Simulation summary

* iridium sesquisulfide (Pbcn): DFT-HSE06 theoretical direct band gap 1.83 eV
* GeK2P2 (Ibam): r²SCAN+rVV10 heat of formation -0.49 eV/atom
* PdSb2Tb (P4/nmm): Meep, on r²SCAN dense L/S contrast of the mask 94.4 %, reticle-induced offset in best focus between two pitches 7.7 nm
* La3S6Sc (R-3): Boltzmann equation in r²SCAN+rVV10 Wigner coherence term as a fraction of the total lattice thermal conductivity at room temperature (r2SCAN, Boltzmann transport) 7.75 %, ratio of κ_L in the most conductive direction to that in the least conductive at room temperature (Boltzmann transport, r²SCAN) 1.44, worst-direction phonon thermal conductivity k_ph at room temperature (Boltzmann transport, r2SCAN) 2.12 W m⁻¹ K⁻¹, r2SCAN Boltzmann-equation mean phonon linewidth relative to frequency at room temperature 1.71 %, r²SCAN+rVV10 κ_l,avg at room temperature 2.74 W m⁻¹ K⁻¹
* BaCdK2P2 (010) surface (Pmc21): r²SCAN+rVV10 WF 1.52 eV
* CdI2-type SiS2 (P-3m1), temperature: 300, bands: hse06, carriers: holes, doping: 19: strained cells' stresses (r²SCAN+rVV10) P-wave modulus M as provided to AMSET 89 GPa
* barium digermanate (Cmce): DFT-r2SCAN κ_L along the highest-κ direction at room temperature (r2SCAN, BTE) 6.71 W m⁻¹ K⁻¹
* D019 GaMn3: DFT-r2SCAN heat of formation -0.15 eV/atom
* SnTe5 (P2/m): r²SCAN+rVV10 crystal density 6.51 g/cm3, energy above the lowest-energy combination of other phases 42 meV/atom, cohesive energy 2.72 eV/atom, density of states at the Fermi level 0.40 per eV per atom
* Mg2Te3Zn (Cc), temperature: 300: Boltzmann equation in the hybrid HSE06 average lattice thermal conductivity at room temperature from the Boltzmann transport equation (HSE06) 10.67 W m⁻¹ K⁻¹, smallest principal value of the HSE06 BTE lattice thermal conductivity tensor at room temperature 10.19 W m⁻¹ K⁻¹, ratio of maximum to minimum directional lattice thermal conductivity at room temperature from the Boltzmann transport equation with HSE06 1.12, mean frequency-normalised phonon linewidth at room temperature from HSE06 Boltzmann transport 0.90 %
* AsS2 (P21): strained cells' stresses (r²SCAN+rVV10) P-wave modulus M as provided to AMSET 34 GPa
* Ge3Mn2O8 (P4332): r²SCAN+U heat of formation -1.96 eV/atom
* LiSrCu (C2/m): DFT-r2SCAN crystal density 3.25 g/cm3, energy above the lowest-energy combination of other phases 44 meV/atom, cohesive energy 2.43 eV/atom, density of states at the Fermi level 0.55 per eV per atom
* Sc3S4 (Cmmm): DFT-r2SCAN volume per atom 19.9 Å3/atom
* CrCsN2 (Fd-3m): DFT-r2SCAN net transport spin polarization along the majority-spin direction 98 %, min. plasma freq. over all directions 3.02 eV, maximum directional plasma frequency ω_p,max 3.02 eV, ρλ figure of merit 28.1 10⁻¹⁶ Ω m², minimum ρλ over the transport axes 28.1 10⁻¹⁶ Ω m², (ρλ)_max (worst axis) 28.1 10⁻¹⁶ Ω m²
* Ge2Hf5Sb2 (Cmce): r²SCAN, for the best-conducting or the mean polarisation (remark: above a zero of ε1 at 0.45 eV that is too damped to count) energy of the lowest-lying plasmon mode for the most conducting or the mean polarization 18.14 eV
* Hg3S2Se (Cc): DFT-r2SCAN heat of formation -0.22 eV/atom
* zinc-blende GaSb (F-43m): r²SCAN+rVV10 κ_L along the highest-κ direction at room temperature (r2SCAN, BTE) 37.86 W m⁻¹ K⁻¹
* InSnBr3 (R3c), (02-21) surface: r²SCAN+rVV10 (remark: perhaps lowered by a distortion) surface energy σ 0.18 J/m^2
* CNTa4 (C2/m): DFT-r2SCAN shear modulus μ 139 GPa, elastic modulus 358 GPa
* Sb2Se5Sn2 (P-3m1): r²SCAN+rVV10 crystal density 5.98 g/cm3, energy above the lowest-energy combination of other phases 30 meV/atom, cohesive energy 3.24 eV/atom
* K2O8RbTbV2 (P-3m1): DFT-r2SCAN static dielectric constant ε_0 10.3
* Ag2CdGeTe4 (I-4): r²SCAN+rVV10 net spin moment 0.00 Bohr magnetons per atom
* Ba4Nb25O40 (P2/m), wavelength: 633, thickness: 10: PBEsol, from the optical spectrum intraband plasma frequency 1.94 eV